Calculated properties

With r²SCAN, we obtain for an In atom (bonded to 4 O; 3.60 Å from the defect) at an O vacancy holding two H (charge +2; as one H on metal and a hydroxyl; the missing O was bonded to 3 In; nearest metals In at 2.0 Å, In at 2.1 Å, In at 2.3 Å, Zn at 3.4 Å and In at 3.6 Å) in non-crystalline In-Zn oxide of metal composition In:Zn = 5:1 (remark: such values missed their lab check, which had only other elements; a learned potential made the glass) a C_Q (e²qQ/h) of ¹¹⁵In of 249 MHz and an asymmetry parameter of the nuclear quadrupole interaction of 0.68.
With rev-vdW-DF2, we obtain for an ordered monolayer of the thiol C8H18S (R-SH → RS* + H*, R = octyl, H* on a surface anion) on clean rutile GeO2(110) (remark: this kind of calculation missed its lab check; sensitive to the slab's thickness; at one density or more, not every molecule is bonded to the surface; at one density or more, protons moved, so the layer isn't quite the equation's product) an optimal packing density among 2.8, 3.74 and 4.2 (lowest energy per molecule) of 2.80 molecules/nm².
Calculations on a 4-atom Mn cluster on Si(111), with one CH3 on each top Si atom with r2SCAN+rVV10 (remark: this method missed its lab check; reactions weren't searched for, so a lower one may exist) yield an energy of the surface-bond-breaking configuration relative to the lowest-energy intact configuration of -2.74 eV.
Calculations on S_O-O_i in quartz (SiO2) [P3221] (charge -1, spin 1/2, about C1 symmetry, nucleus: O with 2 Si at 1.62 Å, 2.77 Å from the atom with the most spin) with r2SCAN on HSE06 geometries (remark: this charge is never the stable one) yield an oxygen-17 quadrupole coupling constant (QCC) of -5.67 MHz and an integrated spin magnetization in the atom's Voronoi volume of 0.023 electrons.
Calculations on a Si atom (bonded to 3 O at 1.65 to 1.66 Å and 1 Si at 2.42 Å; 1.4 Å from the defect's centre; 3.3 Å into the amorphous SiO2 from the interface) at an O vacancy (charge 0; 2.7 Å into the amorphous SiO2 from the interface) in a stack of amorphous SiO2/monolayer MoS2 stack with HSE06 ΔSCF on HSE06+D3(BJ) geometries (remark: atoms' shifts narrowly missed their lab check; one small model of the interface; the frozen core made Si's shifts 12% too large in test molecules) yield a ΔBE (Si 2p, same atom, with defect minus without) of -0.68 eV.
With r²SCAN, we obtain for an O atom (neighbours Zn at 1.97 Å (which has 4 O), Zn at 2.00 Å (4 O), Zn at 2.05 Å (4 O), Zn at 2.16 Å (3 O); 2.59 Å from the defect) at an O vacancy with one H 2.1 Å away (charge -1; as H on metal; the missing O was bonded to 1 Ga and 2 Zn; the metals nearest to the vacant site are Ga at 1.5 Å, Zn at 1.6 Å, Zn at 1.9 Å, Ga at 3.3 Å and Zn at 3.4 Å) in amorphous In-Ga-Zn oxide (In:Ga:Zn = 1:1:4) (remark: not checked against measurements; a learned potential made the glass; it may ionize in a larger cell; metals trap two of the electrons, and in HSE06 such forms are almost never as stable as charge +1; without the cell's charged background, about 0.2 eV higher per unit of positive charge; with the core hole its sign may differ) an initial-state O 1s core-level binding energy shift relative to the O average in the defect-free film of -0.16 eV and an initial-state O 1s core-level binding energy shift relative to the same atom in the defect-free structure of -0.57 eV.
With LAK with a full core hole on r2SCAN geometries, we obtain for an O atom (neighbours Zn at 1.96 Å (which has 5 O), Zn at 1.99 Å (4 O), Zn at 2.00 Å (4 O), In at 2.21 Å (6 O)) in amorphous InGaZnO4 cooled from the melt at 3 K/ps (sample 6, generated by quenching, no defect introduced, smeared by 1 eV, energy axis anchored to the peak position measured for ZnO) (remark: not checked against measurements; a learned potential made the glass) a X-ray absorption cross-section σ at O K-edge peak 1 of 4 of 0.97 Mb, an O K-edge XAS peak cross-section (peak 2 of 4) of 0.76 Mb, an O K-edge XANES peak cross-section (peak 3 of 4) of 0.77 Mb and an O K-edge absorption cross section at the 4th of 4 peaks of 0.46 Mb.
With HSE06 on r2SCAN geometries, we obtain for Si3Ge (space group P-4m2) in which Bi replaces 1.04% of the Si atoms (3.8×10²⁰ cm⁻³) (ordered (non-random) alloy, ordered array of neutral dopants, site adjacent to 2 Si and 2 Ge atoms, undoped-host r2SCAN cell, site point group C2v, SOC off) (remark: this method missed its lab check; another form is close in energy, and other methods may prefer it) a calculated dopant-induced band-gap change ΔE_g between host-derived band edges of -0.028 eV.
Calculations on Ru occupying Al sites at the coincidence-lattice interface of NiAl(110) against Si-terminated SiC(111) of the 3C polytype (1 solute per 1.16 nm², 10:14 surface unit cell match, twist angle 10.9°, SiC strain 1.4% and -0.6%) with RPBE (remark: not checked against measurements; an idealized interface, with no sites tried inside the SiC) yield a minimum segregation energy over all sites, relative to a substitutional site in bulk NiAl (negative if bound) of -0.60 eV.
With r2SCAN on HSE06 geometries, we obtain for N_O-Na_Mg in MgO (charge +3, spin 1/2, about C1 symmetry, nucleus: O with 1 N at 1.37 Å and 6 Mg at 2.18 to 2.47 Å, 1.37 Å from the atom with the most spin) (remark: in a test radical the isotropic part was over 25% off the all-electron value) a ¹⁷O isotropic hyperfine coupling constant of -22.9 MHz and a ¹⁷O dipolar hyperfine coupling T (A∥ = a_iso + 2T) of -27.1 MHz.
With HSE06 at r2SCAN's lattice, we obtain for N_P-O_P in InP (charge +1, Cs symmetry, local vibrational mode: the 3rd highest of 6, shared by the defect's N and O) (remark: the structure may be metastable in r2SCAN) a harmonic vibrational frequency (64-site supercell, single k-point) of 405 cm⁻¹.
Calculations on the 180° domain wall on (010) in polar orthorhombic (Pca21) Hf0.5Zr0.5O2 (with the tetragonal pattern kept and the polar layers in register, cations ordered in planes that alternate along c, at -1% biaxial strain across the polar axis) with LDA on r2SCAN+rVV10 geometries (remark: not checked against measurements; may be far too low, as this method favours a form midway through the step) yield a rigid-wall hopping barrier for one step, O staying in its cation tetrahedron of 8.6 mJ/m².